Calculated properties

Formula	Space group	Method	Formation enthalpy [eV/atom]	measured
ordered PdBr2.5Cl0.5	Amm2, no. 38	r2SCAN+rVV10	-0.34	-
MnNi2PtN	P4/mmm, no. 123	DFT-r2SCAN	-0.31	-
LiCa7Ge3H3	Pnma, no. 62	DFT-r2SCAN	-0.68	-
KOsCl6	R-3, no. 148	r2SCAN+rVV10	-1.14	-
TbRhSb	Pnma	DFT-r2SCAN	-1.13	-
CaScMg2Au4	R-3m	DFT-r2SCAN	-0.73	-
PtIn2	C2/m	DFT-r2SCAN	-0.50	-
Hf2TaC3	Pnma	DFT-r2SCAN	-0.98	-
CrSbO2F6	P-1, no. 2	r2SCAN+U+rVV10	-2.17	-
V6RuGa	Pm-3, no. 200	DFT-r2SCAN	-0.28	-
YSc3Cu4	P4/mmm, no. 123	DFT-r2SCAN	-0.24	-
TiNbAs	Pmmn, no. 59	DFT-r2SCAN	-0.75	-
Y3Ag2In4	C2/m, no. 12	DFT-r2SCAN	-0.54	-
LiSrRhH6	F-43m	DFT-r2SCAN	-0.56	-
Zn3Al4	P6/mmm	DFT-r2SCAN	0.10	-
CeEr2YN4	P2/m, no. 10	DFT-r2SCAN	-1.93	-
Li3Tl	Fm-3m, no. 225	DFT-r2SCAN	-0.26	-
Ca2Pd4AgSn3	P-4m2, no. 115	DFT-r2SCAN	-0.62	-
Cu3Pd3Se8	R-3m, no. 166	DFT-r2SCAN	-0.26	-
Ti2SbN	P63/mmc, no. 194	DFT-r2SCAN	-1.15	-
V5Ru6Si	P2/m, no. 10	DFT-r2SCAN	-0.44	-
FeSi (iron monosilicide)	P21/c, no. 14	DFT-r2SCAN	-0.23	FeSi (P213): formation enthalpy -19 kcal/mol (298 K)
Na2SrPuBr8	P2/m, no. 10	r2SCAN+U	-1.83	-
Cd3(AsO4)2 (cadmium arsenate)	P21/c, no. 14	DFT-r2SCAN	-1.43	Cd3(AsO4)2 (phase not stated): formation enthalpy -1934.3 kJ/mol (298.15 K)